Calculated properties

* amorphous-phase ZnSnO₃, reaction Zn-O + H2 → Zn-H + H-O of one molecule with one Zn-O bond, at one 2.07 Å bond picked as typical, with the attacked Zn bonded to 4 O, and the leaving O to 3 Zn and 1 Sn at angles of 80°, 109° and 125° to the bond: PBE0-D3(BJ) on r²SCAN+rVV10 geometries (remark: a learned potential made the glass; reducing the cations instead may be far more favourable) calculated cell bandgap at the Γ point after the reaction 2.52 eV
* phosphosilicate glass (PSG) with P:Si = 1:8 (Si₃₂P₄O₇₄ model), reaction P-O + CH3OH → P-OCH3 + H-O of one molecule with one P-O bond, at one 1.56 Å bond picked as typical, with the attacked P bonded to 4 O, and the leaving O to 1 P and 1 Si at an angle of 144° to the bond: PBE0-D3(BJ) on r²SCAN+rVV10 geometries (remark: the glass is a bond-switching model) calculated band gap E_g at Γ of the pristine host (no molecule present) 7.93 eV, calculated cell bandgap at the Γ point with the molecule adjacent, prior to reaction 6.56 eV, calculated cell bandgap at the Γ point after the reaction 7.88 eV
* amorphous-phase SrTiO₃, reaction Sr-O + HCl → Sr-Cl + H-O of one molecule with one Sr-O bond, at one 2.44 Å bond picked for a low product, with the attacked Sr bonded to 7 O, and the leaving O to 1 Ti and 3 Sr at angles of 100°, 105° and 111° to the bond: PBE0-D3(BJ) on r²SCAN+rVV10 geometries (remark: a learned potential made the glass) calculated band gap E_g at Γ of the pristine host (no molecule present) 5.25 eV
* amorphous-phase GeSe, reaction Ge-Ge + NH3 → Ge-NH2 + H-Ge of one molecule with one Ge-Ge bond, at one 2.6 Å bond picked as typical, with the attacked Ge bonded to 3 Se and 1 Ge, and the leaving Ge to 2 Se and 1 Ge at angles of 94° and 103° to the bond: PBE0-D3(BJ) on r²SCAN+rVV10 geometries (remark: a learned potential made the glass) calculated band gap E_g at Γ of the pristine host (no molecule present) 1.92 eV, calculated cell bandgap at the Γ point with the molecule adjacent, prior to reaction 1.96 eV
* amorphous-phase Zn₂SiO₄, reaction Zn-O + NH3 → Zn-NH2 + H-O of one molecule with one Zn-O bond, at one 1.98 Å bond picked as typical, with the attacked Zn bonded to 4 O, and the leaving O to 1 Si and 2 Zn at angles of 100° and 121° to the bond: PBE0-D3(BJ) on r²SCAN+rVV10 geometries (remark: a learned potential made the glass) calculated band gap E_g at Γ of the pristine host (no molecule present) 4.85 eV, calculated cell bandgap at the Γ point with the molecule adjacent, prior to reaction 4.77 eV
* Si-rich a-SiN:H with 13 at.% H (Si₅₂N₅₆H₁₆ model), reaction Si-H + NH3 → Si-NH2 + H2 of one molecule with one Si-H bond, at one 1.49 Å bond picked for a low transition state, with the attacked Si bonded to 2 H and 2 N, and the leaving H to 1 Si: r²SCAN+rVV10 (remark: the glass is a bond-switching model) calculated band gap E_g at Γ of the pristine host (no molecule present) 2.51 eV, calculated cell bandgap at the Γ point with the molecule adjacent, prior to reaction 2.47 eV, calculated zone-centre energy gap of the cell at the reaction's saddle point 2.53 eV, calculated cell bandgap at the Γ point after the reaction 2.50 eV
* amorphous Nb2O5, reaction Nb-O + NH3 → Nb-NH2 + H-O of one molecule with one Nb-O bond, at one 2.05 Å bond picked as typical, with the attacked Nb bonded to 7 O, and the leaving O to 2 Nb at an angle of 110° to the bond: PBE0-D3(BJ) on r²SCAN+rVV10 geometries (remark: a learned potential made the glass; the attacked bond doesn't fully break) calculated zone-centre energy gap of the cell at the reaction's saddle point 4.77 eV, calculated cell bandgap at the Γ point after the reaction 4.65 eV
* amorphous-phase MgSiO₃, reaction Si-O + H2 → Si-H + H-O of one molecule with one Si-O bond, at one 1.63 Å bond picked as typical, with the attacked Si bonded to 4 O, and the leaving O to 1 Si and 2 Mg at angles of 117° and 125° to the bond: PBE0-D3(BJ) on r²SCAN+rVV10 geometries (remark: a learned potential made the glass; the highest of 3 saddles; a higher saddle may lie on the way) calculated zone-centre energy gap of the cell at the reaction's saddle point 5.40 eV
* amorphous-phase La₂Hf₂O₇, reaction Hf-O + H2O → Hf-OH + H-O of one molecule with one Hf-O bond, at one 2.27 Å bond picked as typical, with the attacked Hf bonded to 6 O, and the leaving O to 2 Hf and 2 La at angles of 90°, 97° and 171° to the bond: PBE0-D3(BJ) on r²SCAN+rVV10 geometries (remark: a learned potential made the glass) calculated band gap E_g at Γ of the pristine host (no molecule present) 6.05 eV